Computed values

PtHf3C3Sn (#156) (at 6 GPa) was studied in LAK, where its computed band gap equals 0.00 eV.
1T-HfSe2 (P-3m1) was studied in DFT-LDA, where its computed band gap equals 0.00 eV. When HfSe2 (P-3m1) is measured, the band gap is 1.13 eV (CdI2 type, indirect, optical absorption).
Within GFN1-xTB (tight binding), SnGeSi4N8 (Pm) (+3% uniaxial strain along [001], other dimensions held) is found to have a computed band gap of 1.51 eV.
Within r2SCAN meta-GGA, VZrN2 (#164) (-3% biaxial strain in the (0001) plane) is found to have a computed band gap of 0.00 eV.